{"formula": "chalcopyrite CuGaSe2", "sg": "I-42d", "xc": "DFT (r2SCAN)", "net spin moment [μ_B/atom]": 0.00}
{"formula": "CrBi₃O₆", "sg": "P2₁/m", "xc": "r2SCAN+U", "net spin moment [μ_B/atom]": 0.00}
{"formula": "Be₃Ni₂V", "sg": "P6/mmm", "xc": "DFT (r2SCAN)", "net spin moment [μ_B/atom]": 0.00}
{"formula": "BiZr₂Te", "sg": "P-6m2", "xc": "DFT (r2SCAN)", "net spin moment [μ_B/atom]": 0.00}
{"formula": "PdCl2", "sg": "Imma", "xc": "r2SCAN+rVV10", "net spin moment [μ_B/atom]": 0.00}
{"formula": "U₆C₅As₃", "sg": "C2/m", "xc": "DFT (r2SCAN)", "net spin moment [μ_B/atom]": 0.32}
{"formula": "KInSe2", "sg": "R-3m", "xc": "r2SCANh", "net spin moment [μ_B/atom]": 0.00}
{"formula": "InBa₂LiO₄", "sg": "I-4", "xc": "DFT (r2SCAN)", "net spin moment [μ_B/atom]": 0.00}
{"formula": "HfSiO4", "sg": "I41/amd", "xc": "hybrid DFT (HSE06)", "net spin moment [μ_B/atom]": 0.00}
{"formula": "cubic double perovskite TaScSr₂O₆", "xc": "DFT (r2SCAN)", "net spin moment [μ_B/atom]": 0.00}
{"formula": "Zn₃Ti₂Zr₃", "sg": "P6₃/mcm", "xc": "DFT (r2SCAN)", "net spin moment [μ_B/atom]": 0.00}
{"formula": "Gd4PdSb4", "sg": "R3m", "xc": "DFT (r2SCAN)", "remark": "the magnetic order is undecided", "net spin moment [μ_B/atom]": 0.00}
{"formula": "CaCO₃", "sg": "P2₁3", "xc": "DFT (r2SCAN)", "net spin moment [μ_B/atom]": 0.00}
{"formula": "GaPd₂Br₇", "sg": "P-1", "xc": "r2SCAN+rVV10", "net spin moment [μ_B/atom]": 0.00}
{"formula": "RuFeSr₂O₆", "sg": "C2/m", "xc": "r2SCAN+U", "net spin moment [μ_B/atom]": 0.00}
{"formula": "BiSBr", "sg": "Pnma", "xc": "DFT (r2SCAN)", "net spin moment [μ_B/atom]": 0.00}
{"formula": "Cr₁₀Sr₃O₁₆", "sg": "Pmm2", "xc": "r2SCAN+U", "remark": "the magnetic order is undecided", "net spin moment [μ_B/atom]": 0.00}
{"formula": "MgSmSb", "sg": "I4/mmm", "xc": "DFT (r2SCAN)", "remark": "4f moments left out", "net spin moment [μ_B/atom]": 0.00}
{"formula": "Na2Fe5O8", "sg": "P-4", "xc": "DFT (r2SCAN)", "net spin moment [μ_B/atom]": 0.28}
{"formula": "PdYSi", "sg": "P4/nmm", "xc": "DFT (r2SCAN)", "net spin moment [μ_B/atom]": 0.00}
{"formula": "Li2TiO3", "sg": "C2/c", "xc": "DFT (PBE)", "net spin moment [μ_B/atom]": 0.00}
{"formula": "Cd₃Tl₂Te₄", "sg": "P4₂/nnm", "xc": "r2SCAN+rVV10", "net spin moment [μ_B/atom]": 0.00}
{"formula": "Hf₂HgSrO₆", "sg": "Imm2", "xc": "r2SCAN+rVV10", "net spin moment [μ_B/atom]": 0.00}
{"formula": "antifluorite K2ReCl6", "sg": "Fm-3m", "xc": "r2SCAN+rVV10", "net spin moment [μ_B/atom]": 0.00}